According to r2SCAN, BaSrB2F10 (Imm2) (remark: doubtful: the cell and its end members may not have kept one structure) has an energy relative to the composition-weighted average of BaBF5 and SrBF5 in their Amm2 forms of 1.906 meV atom⁻¹.